compound, case, method, remark, result
"bare Si(111), with adatoms and rest atoms (2×2)", "surface Si atom (bonded to 3 Si, and to O of the adsorbate; 1.1 Å below the adsorbate-free surface's top heavy atom) beside reacted MoO2Cl2 (split into ClMoO2 (on Si) and Cl (on Si)), adsorbate coverage of 0.65 per nm²", r2SCAN ΔSCF on r2SCAN+rVV10 geometries, "its lab check passed, but had no case like this; the real surface's full reconstruction is left out; other products may be lower; less sure, as electrons probably drifted into a level that the hole pulls down", "Si 2p3/2 BE (vs. E_vac of the adsorbate-free surface, one-point calibration to experiment) 104.96 eV; Si 2p3/2 core-level shift with respect to the substrate line 0.89 eV; core-hole screening contribution to the Si 2p3/2 BE shift relative to the substrate signal 0.23 eV"
clean 4H-SiC (11-20), "surface Si atom (bonded to 3 C, and to In of the adsorbate; level with the adsorbate-free surface's top heavy atom) beside reacted InMe3 (split into CH3In (on C and Si), CH3 (on Si) and CH3 (on C)), adsorbate coverage of 0.93 per nm²", PBEsol ΔSCF on r2SCAN+rVV10 geometries, "its lab check passed, but had no case like this; other products may be lower", "Si 2p3/2 BE (vs. E_vac of the adsorbate-free surface, one-point calibration to experiment) 104.96 eV; Si 2p3/2 core-level shift with respect to the substrate line -0.60 eV"
"Ir(111)-(2×2)-O (θ = 1/4, fcc sites)", "Si atom (bonded to 4 Br, and to O and Ir of the surface) of intact adsorbed SiBr4, adsorbate coverage of 0.98 per nm²", PBEsol ΔSCF on r2SCAN+rVV10 geometries, "its lab check passed, but had no case like this; at best metastable, as a reacted form is lower", "Si 2p3/2 core-level binding energy (CLBE, Fermi-level reference, aligned to one measured peak) 101.33 eV"
fluorinated (001)-oriented m-HfO2 slab with 7.6 bridge-bonded F atoms per nm², "Si atom (in Cl3Si; bonded to 3 Cl, and to O of the surface) of reacted SiCl4 (split into Cl3Si (on Hf and O) and Cl (on Hf)), adsorbate coverage of 0.95 per nm²", HSE06 ΔSCF on r2SCAN+rVV10 geometries, "its lab check passed, but had no case like this; one of several forms of this termination; the surface is metastable, as it has a lower form; other products may be lower", "Si 2p3/2 BE (vs. E_vac of the adsorbate-free surface, one-point calibration to experiment) 109.29 eV"
clean β-Si3N4(0001) surface, "surface Si atom (bonded to 3 N, and to N of the adsorbate; 0.2 Å below the adsorbate-free surface's top heavy atom; one of 2 alike) beside reacted SiH2(NHtBu)2 (split into C8H19N2Si (on N and Si), H (on Si) and 2 × H (on N)), adsorbate coverage of 0.67 per nm²", r2SCAN ΔSCF on r2SCAN+rVV10 geometries, "its lab check passed, but had no case like this; the surface is metastable, as it has a lower form; other products may be lower", "Si 2p3/2 BE (vs. E_vac of the adsorbate-free surface, one-point calibration to experiment) 107.11 eV; Si 2p3/2 core-level shift with respect to the substrate line 0.30 eV; initial-state contribution to the Si 2p3/2 core-level shift relative to the substrate peak 0.31 eV; core-hole screening contribution to the Si 2p3/2 BE shift relative to the substrate signal -0.01 eV"
bare Rh(111), "Si atom (in SiH; bonded to H, and to 3 Rh of the surface) of reacted SiH2 (split into SiH (on Rh) and H (on Rh)), coverage 1.01 per nm²", r2SCAN ΔSCF on r2SCAN+rVV10 geometries, "its lab check passed, but had no case like this; other products may be lower", "Si 2p3/2 core-level binding energy (CLBE, Fermi-level reference, aligned to one measured peak) 99.01 eV"
bare CoSi2(111) slab whose topmost trilayer is Si–Co–Si, "surface Si atom (bonded to 3 Co and 3 Si, and to C of the adsorbate; level with the adsorbate-free surface's top heavy atom) beside reacted AlMeCl2 (split into AlCl2 (on Co) and CH3 (on Si)), adsorbate coverage of 0.91 per nm²", RPBE ΔSCF on r2SCAN+rVV10 geometries, "its lab check passed, but had no case like this; other products may be lower", "Si 2p3/2 core-level binding energy (CLBE, Fermi-level reference, aligned to one measured peak) 99.05 eV; Si 2p3/2 core-level shift with respect to the substrate line -0.45 eV"
bare Al(111) surface, "Si atom (in SiH2; bonded to 2 H, and to 3 Al of the surface) of the adsorbed product of the step SiH2Cl* → SiH2* + Cl* (earlier: SiH2Cl2 dissociates at its bond to Cl), adsorbate coverage of 0.91 per nm²", r2SCAN ΔSCF on r2SCAN+rVV10 geometries, "its lab check passed, but had no case like this; the product may have lower forms", "Si 2p3/2 core-level binding energy (CLBE, Fermi-level reference, aligned to one measured peak) 99.23 eV"
"Si0.5Ge0.5(100) slab with one Si-bound OH and one Ge-bound H per dimer, alternating between the two sides of the row", "surface Si atom (bonded to Si and 2 Ge, and to O of the adsorbate; 1.5 Å below the adsorbate-free surface's top heavy atom) beside reacted AlMe2(OiPr) (turned into C5H14AlO2 (with OH from the slab, on Si)), adsorbate coverage of 0.82 per nm²", HSE06 ΔSCF on r2SCAN+rVV10 geometries, "its lab check passed, but had no case like this; one random arrangement of the alloy; other products may be lower", "Si 2p3/2 BE (vs. E_vac of the adsorbate-free surface, one-point calibration to experiment) 104.93 eV; Si 2p3/2 core-level shift with respect to the substrate line 1.19 eV"
clean C54 TiSi2(001) surface, "Si atom (bonded to 2 H and 2 N, and to Si and 2 Ti of the surface) of intact adsorbed SiH2(NHtBu)2, adsorbate coverage of 0.64 per nm²", r2SCAN ΔSCF on r2SCAN+rVV10 geometries, "its lab check passed, but had no case like this; the thin slab distorts; the surface is metastable, as it has a lower form; at best metastable, as a reacted form is lower", "Si 2p3/2 core-level binding energy (CLBE, Fermi-level reference, aligned to one measured peak) 101.30 eV; Si 2p3/2 core-level shift with respect to the substrate line 2.33 eV; initial-state contribution to the Si 2p3/2 core-level shift relative to the substrate peak 1.58 eV; core-hole screening contribution to the Si 2p3/2 BE shift relative to the substrate signal 0.75 eV"
clean β-Ga2O3(010) surface, "Si atom (in C4H12NSi; bonded to N and 2 C, and to O of the surface) of reacted SiMe2(NMe2)2 (split into C4H12NSi (on Ga and O) and C2H6N (on Ga)), adsorbate coverage of 0.73 per nm²", HSE06 ΔSCF on r2SCAN+rVV10 geometries, "its lab check passed, but had no case like this; the surface is metastable, as it has a lower form; other products may be lower", "Si 2p3/2 BE (vs. E_vac of the adsorbate-free surface, one-point calibration to experiment) 107.75 eV"
bare Pd(111) surface, "Si atom (in ClSi; bonded to Cl, and to 3 Pd of the surface) of reacted Si2Cl6 (split into Cl3Si (on Pd), 2 × Cl (on Pd) and ClSi (on Pd)), adsorbate coverage of 0.95 per nm²", r2SCAN ΔSCF on r2SCAN+rVV10 geometries, "its lab check passed, but had no case like this; other products may be lower", "Si 2p3/2 core-level binding energy (CLBE, Fermi-level reference, aligned to one measured peak) 100.00 eV"
amorphous SiO2 with 4.1 OH per nm², "Si atom (in a molecule with no bond to the surface; bonded to F and 3 C) of intact adsorbed SiMe3F, coverage 0.69 per nm²", PBEsol ΔSCF on r2SCAN+rVV10 geometries, "its lab check passed, but had no case like this; one small patch, and a learned potential made the glass; the surface is metastable, as it has a lower form", "Si 2p3/2 BE (vs. E_vac of the adsorbate-free surface, one-point calibration to experiment) 106.50 eV; Si 2p3/2 core-level shift with respect to the substrate line -2.09 eV"
bare Pt(111) surface, "Si atom (in SiH; bonded to H, and to 3 Pt of the surface; one of 2 alike) of reacted Si2H6 (split into 2 × SiH (on Pt) and 4 × H (on Pt)), adsorbate coverage of 0.94 per nm²", PBEsol ΔSCF on r2SCAN+rVV10 geometries, "its lab check passed, but had no case like this; other products may be lower", "Si 2p3/2 core-level binding energy (CLBE, Fermi-level reference, aligned to one measured peak) 99.80 eV"
clean (-111)-oriented monoclinic ZrO2 surface, "Si atom (bonded to 3 H and N, and to O of the surface) of intact adsorbed SiH3(NiPr2), adsorbate coverage of 0.75 per nm²", r2SCAN ΔSCF on r2SCAN+rVV10 geometries, "its lab check passed, but had no case like this", "Si 2p3/2 BE (vs. E_vac of the adsorbate-free surface, one-point calibration to experiment) 105.87 eV"
bare wurtzite ZnO(10-10), "Si atom (in H4Si2; bonded to 2 H and Si, and to O of the surface; one of 2 alike) of reacted Si2H6 (split into H4Si2 (on O and Zn) and 2 × H (on Zn)), coverage 0.75 per nm²", PBEsol ΔSCF on r2SCAN+rVV10 geometries, "its lab check passed, but had no case like this; other products may be lower", "Si 2p3/2 BE (vs. E_vac of the adsorbate-free surface, one-point calibration to experiment) 106.36 eV"
clean (100)-oriented TiN surface, "Si atom (bonded to 2 H, and to N of the surface) of intact adsorbed SiH2, adsorbate coverage of 0.86 per nm²", RPBE ΔSCF on r2SCAN+rVV10 geometries, "its lab check passed, but had no case like this", "Si 2p3/2 core-level binding energy (CLBE, Fermi-level reference, aligned to one measured peak) 100.48 eV"
"bare (010) surface of NiSi (space group Pnma, b < a and b < c)", "surface Si atom (bonded to 4 Ni and Si, and to Ge of the adsorbate; level with the adsorbate-free surface's top heavy atom) beside intact adsorbed GeCl4, adsorbate coverage of 0.89 per nm²", RPBE ΔSCF on r2SCAN+rVV10 geometries, "its lab check passed, but had no case like this; the thin slab distorts; the surface is metastable, as it has a lower form; partly dissociated, with a bond stretched by over 18%; at best metastable, as a reacted form is lower", "Si 2p3/2 core-level binding energy (CLBE, Fermi-level reference, aligned to one measured peak) 99.50 eV; Si 2p3/2 core-level shift with respect to the substrate line -0.18 eV"
AlN(0001) with 3/4 ML of F (1 ML = one per top-layer Al atom), "Si atom (bonded to 4 H) of intact adsorbed SiH4, adsorbate coverage of 1.00 per nm²", r2SCAN ΔSCF on r2SCAN+rVV10 geometries, "its lab check passed, but had no case like this; the slab has an unscreened polarization field; the slab's own field lowers the top's lines by roughly 0.55 eV against the substrate's; a bond of the surface opens", "Si 2p3/2 BE (vs. E_vac of the adsorbate-free surface, one-point calibration to experiment) 107.08 eV"
bare W(110), "Si atom (bonded to 4 W of the surface) of reacted SiI4 (split into Si (on W) and 4 × I (on W)), coverage 0.88 per nm²", RPBE ΔSCF on r2SCAN+rVV10 geometries, "its lab check passed, but had no case like this; other products may be lower", "Si 2p3/2 core-level binding energy (CLBE, Fermi-level reference, aligned to one measured peak) 98.16 eV"
clean (10-10)-oriented GaN surface, "Si atom (bonded to 3 C and Cl) of intact adsorbed SiMe3Cl, adsorbate coverage of 1.01 per nm²", r2SCAN ΔSCF on r2SCAN+rVV10 geometries, "its lab check passed, but had no case like this; at best metastable, as a reacted form is lower", "Si 2p3/2 BE (vs. E_vac of the adsorbate-free surface, one-point calibration to experiment) 106.79 eV"
"Ge(111), with one H on each top Ge atom", "Si atom (in C3H9Si; bonded to 3 C, and to Ge of the surface) of the adsorbed product of the step Ge-H* + SiMe3(NMe2) → Ge-SiMe3* + HNMe2, coverage 0.80 per nm²", PBEsol ΔSCF on r2SCAN+rVV10 geometries, "its lab check passed, but had no case like this; the product may have lower forms", "Si 2p3/2 BE (vs. E_vac of the adsorbate-free surface, one-point calibration to experiment) 104.58 eV"
bare Mo(110) surface, "Si atom (bonded to 2 H and 2 N, and to 2 Mo of the surface) of intact adsorbed SiH2(NMe2)2, adsorbate coverage of 0.89 per nm²", r2SCAN ΔSCF on r2SCAN+rVV10 geometries, "its lab check passed, but had no case like this", "Si 2p3/2 core-level binding energy (CLBE, Fermi-level reference, aligned to one measured peak) 100.56 eV"
"hydroxylated hexagonal La2O3(0001), with 10.0 OH per nm²", "Si atom (in H2ISi; bonded to 2 H and I, and to O of the surface) of reacted SiH2I2 (split into H2ISi (on O) and I (on La)), coverage 0.83 per nm²", r2SCAN ΔSCF on r2SCAN+rVV10 geometries, "its lab check passed, but had no case like this; one of several forms of this termination; the surface is metastable, as it has a lower form; other products may be lower; a little less sure, as it converged slowly", "Si 2p3/2 BE (vs. E_vac of the adsorbate-free surface, one-point calibration to experiment) 104.97 eV"
bare Co(0001), "Si atom (in SiH2; bonded to 2 H, and to 3 Co of the surface) of the adsorbed product of the step SiH2Cl* → SiH2* + Cl* (earlier: SiH2Cl2 dissociates at its bond to Cl), coverage 1.19 per nm²", RPBE ΔSCF on r2SCAN+rVV10 geometries, "its lab check passed, but had no case like this; the product may have lower forms", "Si 2p3/2 core-level binding energy (CLBE, Fermi-level reference, aligned to one measured peak) 99.26 eV"
bare MgO(100), "Si atom (bonded to 3 H and N, and to O of the surface) of intact adsorbed SiH3(NMe2), coverage 0.71 per nm²", HSE06 ΔSCF on r2SCAN+rVV10 geometries, "its lab check passed, but had no case like this", "Si 2p3/2 BE (vs. E_vac of the adsorbate-free surface, one-point calibration to experiment) 105.37 eV"
"α-Al2O3 (0001) (hydroxylated, bridging OH: 15.3 nm⁻²)", "Si atom (in a molecule with no bond to the surface; bonded to H and 3 N) of intact adsorbed SiH(NMe2)3, adsorbate coverage of 0.73 per nm²", HSE06 ΔSCF on r2SCAN+rVV10 geometries, "its lab check passed, but had no case like this", "Si 2p3/2 BE (vs. E_vac of the adsorbate-free surface, one-point calibration to experiment) 105.38 eV"